monoclinic HfO2 (P21/c), Ba on Hf's site next to S on O's site, charge +1, spin 1/2, on the O site with 3 Hf at a mean 2.08 Å, about C1 symmetry, nucleus: Hf with 6 O at 2.02 to 2.22 Å and 1 S at 2.48 Å, 2.48 Å from the atom with the most spin | r²SCAN on HSE06 geometries (remark: this charge is never the stable one; the isotropic part lacks core polarization) | isotropic hyperfine coupling constant of ¹⁷⁷Hf -14.7 MHz | axial part (A∥ − A_iso)/2 of the ¹⁷⁷Hf hyperfine tensor -0.94 MHz
HfZrO₄ (Pc), O-Ta pair (Oᵢ–Ta_Hf), polar orthorhombic phase, Hf and Zr in alternate (001) planes, charge -2, spin 1/2, about C1 symmetry, nucleus: Hf with 8 O at 2.10 to 2.59 Å, 3.32 Å from the atom with the most spin | DFT-HSE06 (remark: hardly checked against measurements for such a metal; the isotropic part lacks core polarization) | isotropic hyperfine coupling constant of ¹⁷⁷Hf -6.72 MHz | axial part (A∥ − A_iso)/2 of the ¹⁷⁷Hf hyperfine tensor 0.97 MHz